Computed values

Formula & Symmetry & System & Functional & Remark & Result \\
\hline
α-cristobalite SiO2(101) with 4.9 single silanols per nm² & - & etch step (*O)3GeF + H2O(g) → (*O)2GeF(OH) + *OH (H2O breaking the Ge-O back bond; Ge in place of the reacting Si atom), 1.63 nm² cell & RPBE//r2SCAN+rVV10 & r2SCAN+rVV10 missed its lab check on barriers; a higher saddle may lie on the way & energy barrier from the adsorbed reactants to the transition state 1.48 eV; ΔE‡ measured from the separated reactants 1.13 eV; backward activation energy E$_{a}$,b 0.81 eV \\
an O vacancy with added 2 H near the interface of amorphous Al2O3 on amorphous InGaZn4O7 & - & 1.9 Å into the amorphous Al2O3 from interface 1 & TASK & one site in one model; the passivant doesn't stay bonded at the defect; its depth differs with its charge; the same calculation in HSE06 missed its lab check & (+4/+2) charge transition level above the a-InGaZn$_{4}$O$_{7}$ VBM 1.41 eV \\
Al-doped monoclinic Hf$_{0.5}$Zr$_{0.5}$O$_{2}$ (P21/c) with 6.25% of cation sites doped, charge-compensating O vacancies on 1.56% of O sites and uncompensated O vacancies on a further 1.56% & - & stress-free, one quasi-random Hf15Zr15Al2O62 cell & r2SCAN+rVV10 & not checked against measurements & shortest pseudocubic lattice parameter 5.099 angstrom; intermediate edge length of the pseudocubic cell 5.164 angstrom; longest edge of the pseudocubic cell 5.268 angstrom \\
clean C54-TiSi$_{2}$(001) surface & - & full inhibitor layer of pyridine (bound by pyridine → C5H4N* + H*), 1.57 nm² cell, 3.8 molecules per nm² & r2SCAN+rVV10 & the slab has a lower form & maximum pinhole diameter after loss of the most weakly bound molecule 2.8 angstrom; θ$_{vdW}$ 0.89; largest opening diameter 1.7 angstrom; average layer height above the surface, taken at the molecules' uppermost atoms 5.2 angstrom \\
gas-phase reaction SiMe3(NHEt) → SiHMe3 + HN=CHMe & - & - & CCSD(T)//PBE0-D3(BJ) & not checked against measurements & enthalpy of activation at 298 K (one step) 330.0 kJ/mol \\
monoclinic HfO$_{2}$ & - & interstitial H adjacent to interstitial N ($\mathrm{H_{i}}$–$\mathrm{N_{i}}$), net spin 1 μB at charge -1 and 0 μB at charge -2, in a metastable form at charge -2 & HISS & one charge is never the lowest (negative U); the same atoms are lower as another defect; the host also self-traps holes; such barriers missed their lab check, and real ones can be far lower & Marcus barrier for valence-band hole capture by the -2 charge state 0.39 eV \\
a-InGaZnO (In:Ga:Zn = 4:2:3) & - & O atom (bonded to 1 In and 2 Ga; 2.81 Å from the defect) at interstitial H (charge -1; as a hydroxyl; nearest metals In at 2.4 Å, In at 2.5 Å, Ga at 2.9 Å, Ga at 2.9 Å and In at 3.1 Å) & r2SCAN meta-GGA & not checked against measurements; a learned potential made the glass; it may ionize in a larger cell; metals trap two of the electrons, and in HSE06 such forms are almost never as stable as charge +1; includes a lasting rearrangement of the glass; without the cell's charged background, about 0.2 eV higher per unit of positive charge; with the core hole its sign may differ & initial-state O 1s binding energy relative to the average for oxygen in the defect-free film 0.40 eV; initial-state O 1s core-level binding energy shift relative to the same atom in the defect-free structure 0.06 eV \\
IrF$_{6}$* dissociation to IrF$_{5}$* + F* on F/Ir(111) with an initial coverage of 5.8 F atoms/nm² & - & 1.03 nm² cell & harmonic transition-state theory on optB88-vdW//rev-vdW-DF2 & the same calculation in rev-vdW-DF2 missed its lab check on clean surfaces' barriers; may be too fast, as any rise to the separated fragments isn't counted & decadic logarithm of the forward rate coefficient in s⁻¹ at 200 °C 9.6; decadic logarithm of the forward rate coefficient in s⁻¹ at 300 °C 10.2; decadic logarithm of the forward rate coefficient in s⁻¹ at 400 °C 10.6; log10 of the probability of reaction per impinging gas molecule at 300 °C, provided the layer does not block it 0.0 \\
gas-phase reaction Zr(NEt2)4 + NH3 → Zr(NH2)(NEt2)3 + HNEt2 & - & - & ωB97M-V//PBE0-D3(BJ) & not checked against measurements; the barrier from the reactants' complex may be much higher & Δ‡H (one step, 298 K, from separated reactants) 18.0 kJ/mol; Δ‡G (one step, 298 K, 1 bar, from separated reactants) 71 kJ/mol; Δ‡G (one step, 500 K, 1 bar, from separated reactants) 106 kJ/mol; Δ‡G (one step, 700 K, 1 bar, from separated reactants) 139 kJ/mol \\
B4 C1 & #8 & interstitial Mo ($\mathrm{Mo_{i}}$) & HSE06 hybrid DFT & a lower state may be missing; less sure for a partly filled d or f shell; a charge may not be stable; the host's gap may be too narrow; this method missed its lab check & trap level E$_{t}$ − E$_{v}$ (+2/+1) 1.24 eV; trap depth E$_{c}$ − E$_{t}$ (+2/+1) 2.56 eV; trap level E$_{t}$ − E$_{v}$ (+1/0) 1.43 eV; trap depth E$_{c}$ − E$_{t}$ (+1/0) 2.36 eV \\
OH-terminated amorphous Al$_{2}$O$_{3}$ (7.2 OH nm⁻²) & - & surface O atom (bonded to H, and to C of the adsorbate; 0.2 Å below the adsorbate-free surface's top heavy atom) beside reacted CF2 (turned into CH2F2O (with H2O from the slab, with no bond to the surface)), coverage 0.90 per nm² & r2SCAN on r2SCAN+rVV10 geometries & one small patch, and a learned potential made the glass; the surface is metastable, as it has a lower form; other products may be lower & ground-state q$_{Bader}$(O) -1.24 e; Q$_{Bader}$ of O (final state, incl. core-hole charge) -0.89 e \\
Ga1 Hf1 Ni2 & #225 & - & PBEsol + Boltzmann transport with electron-phonon scattering & the same calculation in r2SCAN missed its lab check & ρ$_{ph}$(295 K) 63.6 uOhm cm; electron mean free path at 295 K, ρλ/ρ$_{ph}$ 1.57 nm \\
a-InGaZnO (In:Ga:Zn = 2:1:2) & - & O atom (neighbours Ga at 1.86 Å (which has 4 O), Zn at 1.95 Å (4 O), Zn at 2.07 Å (2 O), In at 2.43 Å (6 O); 3.3 Å from the defect) at an O vacancy holding one H (charge -1; as H on metal; the missing O was bonded to 2 In and 2 Zn; nearest metals In at 2.2 Å, In at 2.2 Å, Zn at 2.5 Å, Zn at 2.9 Å and Zn at 3.0 Å) & r2SCAN ΔSCF & not checked against measurements; a learned potential made the glass; it may ionize in a larger cell; metals trap two of the electrons, and in HSE06 such forms are almost never as stable as charge +1; includes a lasting rearrangement of the glass; without the cell's charged background, about 0.2 eV higher per unit of positive charge & O 1s BE shift vs. mean O BE of the defect-free film 0.54 eV \\
the reactant complex of the gas-phase ligand exchange TaF5 + SiH3N(CH3)2 → Ta(N(CH3)2)F4 + SiH3F & - & singlet & ωB97X-D3(BJ) & - & entropy relative to the separated reactants at 298 K and 1 bar -189.2 J/(mol K); net charge of the first reactant fragment from Hirshfeld population analysis -0.24 e \\
adlayer of iPr-amd on Al-terminated θ-CuAl2(001) & - & 1.83 nm² cell, iPr-amd: N,N'-diisopropylacetamidinate & RPBE//rev-vdW-DF2 & not checked against measurements; the surface itself rearranges; at best metastable in rev-vdW-DF2; may be far too high, as forms that rebuild the surface were set aside & coverage-dependent average formation energy per adsorbate, θ = 2.7 nm⁻², relative to CH$_{4}$, NH$_{3}$ and H$_{2}$ in the gas phase 10.71 eV \\
zincblende GaN with 4.17% Yb cation substitution & - & stress-free, one quasi-random Ga46Yb2N48 cell & r2SCAN meta-GGA & not checked against measurements & relative energy (wurtzite phase = 0) 19.7 meV per formula unit \\
Ta,N-codoped polar orthorhombic HfO$_{2}$ (Pca2₁) with Ta on 6.25% of cation sites and N on 3.12% of anion sites & - & stress-free, one quasi-random Hf30Ta2O62N2 cell, single domain, axis 1 the long one and 3 along the polarization as counted from fluorite & r2SCAN+rVV10 & - & clamped-ion piezoelectric stress constant e33 0.62 C/m²; e33^int -1.98 C/m²; C33 (clamped-ion) 462 GPa \\
gas-phase dissociative ionization e⁻ + BiMe3 → BiMe2⁺ + CH3 + 2 e⁻ & - & - & CCSD(T)//ωB97X-D3(BJ) & not checked against measurements & thermochemical onset at 0 K 9.28 eV \\
bare W(110) vs. amorphous Si$_{3}$N$_{4}$ (4.3 nm⁻² NH$_{2}$, 4.3 nm⁻² NH) & - & initial uptake of HfCl4 after the inhibitor isopropanol (100 Pa; a full layer wherever it stays), precursor at 10 Pa & transition-state theory on optB88-vdW//r2SCAN+rVV10 (no better than guessing on published processes) & r2SCAN+rVV10 missed its lab check on sticking probabilities; first steps on ideal surfaces, not a film's selectivity; one patch of a glass that a learned potential made; the limits are for a further step that takes 1 s or no time; the slab has a lower form; this approach missed its lab check on selectivity; uptake on Si3N4 is rough; uptake on W(110) is rough & lower estimate of log10 of the relative uptake rate, W(110) vs. Si$_{3}$N$_{4}$, at T = 250 °C -11.8; lower estimate of log10 of the relative uptake rate, W(110) vs. Si$_{3}$N$_{4}$, at T = 350 °C -12.8; upper estimate of log10 of the uptake rate on W(110) relative to Si$_{3}$N$_{4}$ at 250 °C -10.7; upper estimate of log10 of the uptake rate on W(110) relative to Si$_{3}$N$_{4}$ at 350 °C -9.7 \\
the first transition state in the aqueous cleavage of the Si-O bond of C6H18O3Si3 (SMILES C[Si]1(C)O[Si](C)(C)[O:2][Si:1](C)(C)O1, between its mapped atoms) by acid hydrolysis with H3O⁺ & - & 3 further explicit waters, etchant at 1 mol/L, associative path; at this point: Si-O forms and H transfer & ωB97M-V/SMD//B3LYP-D4 & - & Wiberg bond index of the Si–O bond to the leaving group 0.74; charge of the central Si in Knizia's intrinsic atomic orbital scheme 1.66 e; leaving O atom charge (IAO) -0.97 e; WBI of the forming Si–O bond 0.16 \\
e + NiCl$_{2}$(AsH$_{3}$) → AsH$_{3}$ + NiCl$_{2}$+ + 2e (dissociative ionization, gas phase) & - & - & PBE0-D3(BJ)//ωB97X-D3(BJ) & not checked against measurements; a ground state's spin is unsure & thermochemical onset at 0 K 11.95 eV \\
Mo(CH2CHCH2)Cp(CO)2 adsorbed on Mo(110) precovered with 4.6 O per nm² & - & 1.75 nm² cell & RPBE//rev-vdW-DF2 & the same calculation in rev-vdW-DF2 missed its lab check on clean surfaces & chemisorption or physisorption energy (negative if bound) -1.58 eV \\
gas-phase dissociation LaHEt2 → LaHEt + C2H5 & - & - & B2GP-PLYP-D3(BJ)//ωB97X-D3(BJ) & not checked against measurements & bond cleavage energy at 0 K 2.66 eV \\
isolated Rh adatom on Rh(111) with 0.25 ML of Al substituted into the surface layer & - & - & RPBE & not checked against measurements; the added element's arrangement is assumed & adatom migration barrier for hopping in the most favorable direction 0.373 eV \\
a-MgSiO$_{3}$ & - & reaction Si-O + HF → Si-F + H-O of one molecule with one Si-O bond, at one 1.7 Å bond picked as typical, with the attacked Si bonded to 4 O, and the leaving O to 2 Si and 1 Mg at angles of 110° and 111° to the bond & r2SCAN on r2SCAN+rVV10 geometries & barely checked against measurements; a learned potential made the glass; other bonds change too; probably about 0.2 eV too low, to judge by coupled cluster on molecules; the search is unsure in glasses with a metal & TS energy (relative to the isolated molecule and bare glass) 1.61 eV; E$_{act}$ with respect to the molecule's most favorable state next to the bond 0.21 eV \\
electron-impact cracking of ZrCl(NH$_{2}$)$_{3}$ gas to Zr(NH$_{2}$)$_{3}$⁺ + Cl + 2e⁻ & - & - & r2SCAN-D4//ωB97X-D3(BJ) & not checked against measurements & thermochemical onset at 0 K 10.95 eV \\
InGaZnO$_{4}$ (amorphous, low density, 4.75 g/cm³) & - & Zn atom (bonded to 4 O; 3.42 Å from the defect) at interstitial H (charge +1; as a hydroxyl; nearest metals Ga at 2.6 Å, In at 2.8 Å, Ga at 2.9 Å, Zn at 3.0 Å and Zn at 3.4 Å) & LAK on r2SCAN geometries & such values missed their lab check; a learned potential made the glass; the sign means little, as η is near 1 & zinc-67 quadrupolar coupling C_Q 7.8 MHz \\
the reaction Al(CH3CH(CH2)CH3)2(CH3O)* → Al(CH3CH(CH2)CH3)(CH3O)* + CH3CH(CH2)CH3* on Al-terminated Al3Ta(110) & - & - & rev-vdW-DF2 & this method missed its lab check; a bond is so stretched that an adsorbate may be little more than its pieces; the path may not begin at the reactant's pose; the top lies below the separated reactants or products & activation barrier relative to the adsorbed reactant 0.13 eV \\
TiN (100), bare & - & reaction Ru(EtCp)(dmpd) → Ru(EtCp)* + dmpd* (Ru(EtCp)(dmpd) = (2,4-dimethylpentadienyl)(ethylcyclopentadienyl)ruthenium) at a full inhibitor layer of bis(dimethylamino)dimethylsilane (bound by SiMe2(NMe2)2 → SiC4H12N* + C2H6N*; 1.1 per nm²), less one molecule per cell,, 1.78 nm² cell, gas at 10 Pa & transition-state theory on rev-vdW-DF2//r2SCAN+rVV10 & not checked against measurements; from a constrained structure, not a true saddle; its electronic state is in doubt; with estimated vibrations & log10(r$_{net}$ / s⁻¹) per site at 150 °C, competing reactions neglected -19.8; log10(r$_{net}$ / s⁻¹) per site at 250 °C, competing reactions neglected -16.3; log10(r$_{net}$ / s⁻¹) per site at 350 °C, competing reactions neglected -13.9 \\
e + Ir(CO)(N$_{2}$) → CO + Ir(N$_{2}$)+ + 2e (dissociative ionization, gas phase) & - & - & r2SCAN-D4//ωB97X-D3(BJ) & not checked against measurements & thermochemical onset at 0 K 11.66 eV \\
single gas-phase pair of neutral Si and In atoms & - & lowest electronic state found, relative to the separate atoms & scalar-relativistic ωB97M-V & not checked against measurements & potential energy of interaction with the atoms 0.25 Å apart 7421.3 eV; potential energy of interaction with the atoms 0.3 Å apart 4934.3 eV; potential energy of interaction with the atoms 0.35 Å apart 3435.4 eV; potential energy of interaction with the atoms 0.4 Å apart 2419.6 eV; potential energy of interaction with the atoms 0.45 Å apart 1739.7 eV; potential energy of interaction with the atoms 0.5 Å apart 1282.3 eV \\
clean (0001) facet of Ru & - & dichlorobis(cyclopentadienyl)hafnium adsorbed on a full inhibitor layer of aniline (bound by aniline → C6H6N* + ½ H2; 1.9 per nm²), 1.57 nm² cell & r2SCAN+rVV10 & not checked against measurements & non-dissociative adsorption energy (negative if bound) -1.05 eV \\